First-principles data

In experiments on InSb (F-43m), the formation enthalpy is -30.5 kJ/mol (298.15 K). wurtzite InSb in P63mc (started as Cmc21) was studied in PBE+D4, where its energy of formation equals -0.03 eV per atom.
Within rev-vdW-DF2, AlBP<sub>2</sub> in No. 35 is found to have an energy of formation of 0.14 eV per atom.
Within SCAN, MgSnO<sub>2</sub> in No. 38 (remark: doubtful: it includes the strain energy of another functional's geometry) is found to have an energy of formation of -1.86 eV per atom.
Within GGA-PBE, Co<sub>2</sub>RuSi<sub>6</sub> in No. 164 is found to have an energy of formation of -0.40 eV per atom.
Pt5SnPb in P4/mmm was studied in r²SCAN (remark: doubtful: it includes the strain energy of another functional's geometry), where its energy of formation equals -0.23 eV per atom.
Within GGA-PBE, a sheet of ordered Sn<sub>0.5</sub>Ge<sub>0.5</sub>Sb<sub>2</sub>Te<sub>4</sub> is found to have an energy of formation of -0.13 eV per atom.
In experiments on LiNbO3 (hexagonal, R3c), the formation enthalpy is -1365.2 kJ/mol (298 K). Within DFT-LDA, LiNbO<sub>3</sub> (lithium metaniobate) in No. 62 (remark: doubtful: it includes the strain energy of another functional's geometry) is found to have an energy of formation of -2.88 eV per atom.
TaW2Co8Ni in Pmm2 was studied in GGA-PBE, where its energy of formation equals -0.13 eV per atom.
CsLaTe<sub>2</sub> in No. 166 was studied in GGA-PBEsol, where its energy of formation equals -1.46 eV per atom.
TaWN2 in Cm was studied in MACE-MPA-0 (machine-learned potential) (remark: doubtful: it relaxed to a cell whose proportions differ from the given one's by over 8%), where its energy of formation equals -0.52 eV per atom.
SbGaNAs in No. 25 was studied in MACE-MPA-0 (machine-learned potential), where its energy of formation equals 0.19 eV per atom.
Within GGA-PBEsol, CuTaO<sub>3</sub> in No. 167 is found to have an energy of formation of -2.09 eV per atom.